| compound | case | functional | remark | F 1s binding energy (referenced to the vacuum level of the adsorbate-free surface, calibrated to one measured line) [eV] |
|---|---|---|---|---|
| aminated monoclinic HfO2(001) (bridging NH2: 3.8 nm⁻², bridging OH: 3.8 nm⁻²) | F atom (bonded to Hf of the surface; accepting an H bond from N; one of 2 alike) of reacted ClF3 (split into ClF (with no bond to the surface) and 2 × F (on Hf)), surface coverage 0.95 nm⁻² | HSE06 ΔSCF on r2SCAN+rVV10 geometries | its lab check passed, but had no case like this; the surface is metastable, as it has a lower form; other products may be lower | 687.94 |